Formula  Space group  System  Theory  Result  experimental value
Hf<sub>4</sub>ScN<sub>5</sub>  R-3m, #166  -  r2SCAN+rVV10  density 12.01 g/cm³; energy above competing phases 22 meV/atom; cohesive energy 7.55 eV/atom; states at Fermi level 0.28 per eV per atom  -
Ti<sub>2</sub>BiNaO<sub>6</sub>  R3, #146  -  r²SCAN  density 5.99 g/cm³; energy above competing phases 12 meV/atom; cohesive energy 5.62 eV/atom  Na0.5Bi0.5TiO3 (alloy, rhombohedral perovskite, R3c): density 6.01 g/cm³ (ceramic, X-ray density, powder XRD Rietveld)
SnLiBr<sub>3</sub>  R3c, #161  -  r2SCAN+rVV10  density 4.22 g/cm³; energy above competing phases 25 meV/atom; cohesive energy 3.08 eV/atom  -
Mg$_{2}$MnO$_{6}$W  R3, #146  -  r²SCAN  density 5.90 g/cm³; energy above competing phases 14 meV/atom; cohesive energy 5.72 eV/atom  -
Tb<sub>2</sub>BaO<sub>4</sub>  Pnma, #62  -  r²SCAN  density 7.81 g/cm³; energy above competing phases -30 meV/atom  -
TaPd5Au2  I4/mmm  -  r²SCAN  density 14.60 g/cm³; energy above competing phases -7 meV/atom; cohesive energy 4.75 eV/atom; states at Fermi level 0.37 per eV per atom  -
BiAuBa<sub>2</sub>  Fm-3m, #225  -  r2SCAN+rVV10  density 7.97 g/cm³; energy above competing phases 24 meV/atom; cohesive energy 3.73 eV/atom  -
P4O6  I-43m  -  r2SCAN+rVV10  density 2.02 g/cm³; energy above competing phases 229 meV/atom; cohesive energy 4.72 eV/atom  P4O6 (P21/m): cohesive energy 4393.7 kJ/mol (enthalpy of atomisation at 298.15 K); P4O6 (monoclinic, P21/m): density 2.136 g/cm³ (293 K)
CaGeF<sub>6</sub>  R-3, #148  -  r²SCAN  density 3.28 g/cm³; energy above competing phases -38 meV/atom; cohesive energy 4.71 eV/atom  -
tetradymite (Bi14Te13S8)  R-3  -  r2SCAN+D4  density 7.15 g/cm³; energy above competing phases 17 meV/atom  -
RuIr7  Fm-3m  -  r²SCAN  density 21.31 g/cm³; energy above competing phases 13 meV/atom; cohesive energy 7.02 eV/atom; states at Fermi level 0.87 per eV per atom  -
Sn<sub>3</sub>AgTi<sub>5</sub>  P6<sub>3</sub>/mcm, #193  -  r2SCAN+rVV10  density 7.09 g/cm³; energy above competing phases 18 meV/atom; cohesive energy 4.60 eV/atom; states at Fermi level 0.62 per eV per atom  -
PbSr<sub>15</sub>Ge<sub>16</sub>O<sub>48</sub>  Fm-3m, #225  -  r2SCANh  density 6.57 g/cm³; energy above competing phases 87 meV/atom  -
BaCu2SnS4  P3121  -  r2SCAN+rVV10  density 4.66 g/cm³; energy above competing phases -9 meV/atom; cohesive energy 4.26 eV/atom  BaCu2SnS4 (trigonal, P31): density 4.574 g/cm³ (single crystal, calculated from X-ray cell)
Bi<sub>8</sub>Ga<sub>15</sub>NiP<sub>8</sub>  C2, #5  -  r2SCAN+rVV10  density 6.36 g/cm³; energy above competing phases 128 meV/atom; cohesive energy 3.26 eV/atom; states at Fermi level 0.19 per eV per atom  -
MoScN<sub>2</sub>  P6<sub>3</sub>/mmc, #194  -  r²SCAN  density 6.71 g/cm³; cohesive energy 6.04 eV/atom; states at Fermi level 0.761 per eV per atom  -
rhombohedral NbLiO<sub>3</sub>  R3c, #161  -  r²SCAN  density 4.64 g/cm³; energy above competing phases -27 meV/atom; cohesive energy 6.09 eV/atom  density 4.64 g/cm³ (298 K)
Zr<sub>4</sub>InS<sub>8</sub>  R-3m, #166  -  r²SCAN  density 3.53 g/cm³; energy above competing phases 3 meV/atom; cohesive energy 5.41 eV/atom; states at Fermi level 0.36 per eV per atom  -
alpha-TeO2  P41212  no spin  r2SCAN+U  density 5.86 g/cm³  TeO2 (paratellurite, P41212): density 5.9 g/cm³ (single crystal, 293 K)
AlGaSb<sub>2</sub>  R3m, #160  -  r2SCAN+rVV10  density 4.90 g/cm³; energy above competing phases 3 meV/atom; cohesive energy 3.31 eV/atom  -
Ag2CdSiTe4  I-42m  -  r²SCAN  density 5.70 g/cm³; energy above competing phases 5 meV/atom; cohesive energy 2.79 eV/atom  -
Ga<sub>2</sub>ZnGeN<sub>4</sub>  Pmn2<sub>1</sub>, #31  -  r²SCAN  density 6.09 g/cm³; energy above competing phases -1 meV/atom; cohesive energy 4.27 eV/atom  -
skutterudite RhSb<sub>3</sub>  -  -  OFR2  density 7.85 g/cm³; states at Fermi level 0.00 per eV per atom  density 7.9 g/cm³ (skutterudite, 298 K, X-ray density)
Ga<sub>2</sub>Mg<sub>3</sub>O<sub>6</sub>  Pmc2<sub>1</sub>, #26  -  r²SCAN  density 4.88 g/cm³; energy above competing phases 85 meV/atom; cohesive energy 5.05 eV/atom  -
ZnZr<sub>3</sub>N  Cmcm, #63  -  PBEsol  density 7.05 g/cm³; energy above competing phases -48 meV/atom; states at Fermi level 0.62 per eV per atom  -
MnBaTeO<sub>6</sub>  P312, #149  -  r2SCAN+U+rVV10  density 5.30 g/cm³; energy above competing phases -65 meV/atom  -
Bi<sub>2</sub>CoTi<sub>4</sub>  I4/mcm, #140  -  r²SCAN  density 8.18 g/cm³; energy above competing phases -31 meV/atom; cohesive energy 4.33 eV/atom; states at Fermi level 0.53 per eV per atom  -
CuPtC<sub>4</sub>N<sub>4</sub>  Cmcm, #63  -  r2SCAN+rVV10  density 3.68 g/cm³; energy above competing phases 383 meV/atom; cohesive energy 5.70 eV/atom  -
Cd<sub>3</sub>Cs<sub>2</sub>Te<sub>4</sub>  Ibam, #72  -  PBEsol  density 5.51 g/cm³; energy above competing phases -21 meV/atom  Cd3Cs2Te4 (phase not stated): density 5.54 g/cm³
Al<sub>3</sub>AgCs<sub>2</sub>F<sub>12</sub>  R-3m, #166  -  r2SCAN+rVV10  density 4.38 g/cm³; energy above competing phases -18 meV/atom; cohesive energy 4.95 eV/atom  -
chalcopyrite MgSiAs2  I-42d  -  r²SCAN  density 3.60 g/cm³; energy above competing phases -21 meV/atom; cohesive energy 3.45 eV/atom  -
Y3ZrN4  Cmmm  -  r²SCAN  density 6.21 g/cm³; energy above competing phases 6 meV/atom; cohesive energy 6.62 eV/atom; states at Fermi level 0.15 per eV per atom  -